Calculated properties

Crystal; Symmetry; Theory; Formation energy [eV per atom]; experimental value
trisodium phosphate (Na3PO4); No. 4; r2SCAN meta-GGA; -2.36; Na3PO4 (P-421c): formation enthalpy = -1917.4 kJ/mol, or -2.4841 eV/atom (298 K)
Ag2BaSi2; No. 139; DFT (PBE); -0.27; -
RhPtF5; No. 15; r2SCAN meta-GGA; -1.49; -
PbPdLi2; No. 216; r2SCAN meta-GGA; -0.47; -
K4Li2BiSb; Pmma; HSE06+D3; -0.54; -
BiRhLa; No. 62; r2SCAN+rVV10; -0.87; -
AlCsSiO4; No. 216; r2SCAN meta-GGA; -3.00; -
PtSrBaLi; No. 216; r2SCAN meta-GGA; -0.36; -
Sn2Ni2UTh; No. 115; r2SCAN meta-GGA; -0.55; -
lutetium oxyiodide (LuOI); No. 129; HSE06+D3; -2.87; -
InLa3C; No. 221; DFT (PBE); -0.32; -
Hf2Se; P-3m1; r2SCAN+rVV10; -0.93; -
K3BaH5; P-3m1; r2SCAN meta-GGA; -0.38; -
AuZr5N3; P4/mmm; r2SCAN meta-GGA; -1.45; -
LuPt2Si2; P4/nmm; r2SCAN meta-GGA; -1.08; -
Re47Pb; P-62m; r2SCAN meta-GGA; 0.06; -